First-principles data

Q: What does SG4 give for alpha-quartz GeO₂ (space group P3₁21) ((0001) plane strained biaxially by +3%)?
A: The εs is 6.2.
Experimentally, unstrained GeO2 (phase not stated) has a static permittivity of 7.44 (in the basal plane, 298 K, infrared).

Q: What does MACE-MPA-0+D3(BJ) (machine-learned potential) give for hexagonal intermetallic SrAuBi (space group P6₃/mmc)?
A: The enthalpy of formation is -0.73 eV/atom.

Q: What does PBEsol+DMFT give for Ir4NiAu (space group P4/mmm)?
A: The largest persistent d-electron local moment in the paramagnet is 0.116 μB, the largest equal-time local magnetic moment of any d shell is 1.049 μB and the m*/m_band is 1.087.

Q: What does HSE06+D3(BJ) give for trigonal VMoSSe₃ (space group P3m1)?
A: The enthalpy of formation is -0.88 eV/atom.

Q: What does LDA give for B2 CoGa ((111) plane strained biaxially by +3%)?
A: The density of states within about 0.2 eV of the Fermi energy is 0.726 states/eV per atom, the average vF is 2.660 10⁵ m/s, the E(ε) − E(0) is 25.39 meV atom⁻¹ and the mean biaxial stress (tension positive) is 11.77 GPa.

Task: estimate the LDA result for BaCd2AgZn (space group I4mm).
Answer: V/N 23.4 Å³/atom

Task: estimate the optB88-vdW result for rhombohedral Zn₂Si (zinc silicide) (space group R3̄m).
Answer: enthalpy of formation 0.19 eV/atom

Q: What does MACE-MPA-0 (machine-learned potential) give for orthorhombic intermetallic OsCu₅ (space group Cmmm) (lattice fixed to that of OsPt₅)?
A: The minimum optical phonon frequency ω_min at the Γ point (imaginary modes negative) is 76.53 cm-1.

Q: What does OFR2 give for tetragonal intermetallic HfRuIr₆ (space group P4/mmm)?
A: The V/N is 14.6 Å³/atom.

Task: estimate the HSE06 result for rhombohedral Ga₅N₂P₂As (space group R3m).
Answer: V/N 17.0 Å³/atom

Task: estimate the HSE06 result for tetragonal LiHg₂BSe₄ (space group I4̄) ((001) plane strained biaxially by -3%) (remark: without LO-TO splitting).
Answer: highest phonon wavenumber at q = 0 (without LO–TO splitting) 604 cm-1

Q: What does SevenNet-l3i5 (machine-learned potential) give for SrCa3Au4As4 (space group C2/m)?
A: The modulus of rigidity (Hill average) is 18.53 GPa, the isotropic Young's modulus in the Voigt–Reuss–Hill (VRH) scheme is 49.91 GPa, the maximum zone-centre phonon frequency ω_max of the modelled cell is 190.1 cm-1, the ν (Hill average) is 0.347, the longitudinal acoustic velocity (polycrystalline average) is 3.232 km s⁻¹ and the speed of sound (shear waves, polycrystal) is 1.565 km s⁻¹.

Task: estimate the PBEsol result for rhombohedral Sc₂InGaN₄ (scandium indium gallium nitride) (space group R3̄m).
Answer: V/N 11.0 Å³/atom

Q: What does r²SCAN give for LaCN2F (space group P21/m)?
A: The V/N is 13.5 Å³/atom.

Q: What does PBEsol give for trigonal CdSnSeO₆ (space group P312)?
A: The conduction-band effective mass is 0.22 m_0.

Task: estimate the r²SCAN result for rhombohedral Ga₂AsBi (space group R3m).
Answer: density ρ 6.449 g/cm^3, average nearest-neighbor distance 2.534 Å, cell length a 4.249 Å, unit cell dimension c 20.92 Å and mean bond length between the Bi site and its 4 nearest neighbours 2.685 Å

Q: What does HSE06 give for orthorhombic Mn₂SnO₄ (manganese tin oxide) (space group Cmmm)?
A: The conduction-band effective mass is 0.35 m_0.

Q: What does OFR2 give for orthorhombic CaRu₂C₂ (calcium ruthenium carbide) (space group Fddd)?
A: The density of states within about 0.2 eV of the Fermi energy is 0.196 states/eV per atom.

Task: estimate the SG4 result for tetragonal CdIn₂GeSb₄ (space group I4̄2m).
Answer: elastic modulus C44 25.89 GPa, maximum zone-centre phonon frequency ω_max of the modelled cell 212.4 cm-1, ν (Hill average) 0.311, longitudinal acoustic velocity (polycrystalline average) 3.534 km s⁻¹, speed of sound (shear waves, polycrystal) 1.851 km s⁻¹ and Debye temperature (elastic) 192.7 K

Q: What does optB86b-vdW give for TaRe2MoP4 (space group P3m1)?
A: The density of states within about 0.2 eV of the Fermi energy is 0.548 states/eV per atom.

Task: estimate the r²SCAN result for tetragonal KHI₂ (space group I4/mcm) ((001) plane strained biaxially by +3%).
Answer: calculated min. direct gap 4.405 eV

Task: estimate the HSE06 result for tetragonal SrTa₂Si₂C (space group P4/mmm) (lattice fixed to that of SrMo₂Si₂C).
Answer: calculated band gap 0.00 eV

Q: What does HSE06 give for orthorhombic K₃NaAg₂Te₃ (potassium sodium silver telluride) (space group Amm2) (remark: doubtful: the cell and its end members may not have kept one structure)?
A: The ΔE_mix vs. P6̄2m KNaTe and P6̄2m KAgTe is -0.168 meV atom⁻¹.

Q: What does HSE06 give for monoclinic Ag₂CdGeS₂Te₂ (space group C2)?
A: The mean nearest-neighbour (NN) distance of tellurium for a coordination number of 4 is 2.763 Å.

Q: What does PBEsol give for trigonal InB₅P₄As₂ (space group P3m1) (remark: without LO-TO splitting)?
A: The highest phonon wavenumber at q = 0 (without LO–TO splitting) is 776 cm-1.

Task: estimate the HSE06 result for monoclinic Cd₄ZnHgSe₆ (cadmium zinc mercury selenide) (space group Cm).
Answer: conduction-band effective mass 0.09 m_0

Q: What does LDA give for trigonal BaInGeH (space group P3m1)?
A: The calculated band gap is 0.47 eV.

Q: What does SevenNet-l3i5 (machine-learned potential) give for Ba2TiMnSe6 (space group P-3m1) (remark: not the ground state; without LO-TO splitting)?
A: The highest phonon wavenumber at q = 0 (without LO–TO splitting) is 262 cm-1.

Q: What does PET-OMAD-S (machine-learned potential) give for ZnInAl3 (space group Cm) (remark: doubtful)?
A: The V/N is 19.1 Å³/atom.

Task: estimate the LDA result for rhombohedral Cs₄BeAs₂ (cesium beryllium arsenide) (space group R3̄m).
Answer: enthalpy of formation -0.45 eV/atom

Q: What does LDA give for orthorhombic InAlPAs (space group Pmm2) (+1.5% strain applied along the [001] axis)?
A: The E(ε) − E(0) is 1.016 meV atom⁻¹ and the σ_uniaxial (tensile > 0) is 0.961 GPa.

Task: estimate the PBEsol result for orthorhombic IrGaS (iridium gallium sulfide) (space group Pmn2₁).
Answer: minimum optical phonon frequency ω_min at the Γ point (imaginary modes negative) 93.88 cm-1